{"compound": "Sr4GeSI2", "space_group": "P2/m", "method": "DFT (PBEsol)", "remark": "without LO-TO splitting", "top optical phonon [cm⁻¹]": 192}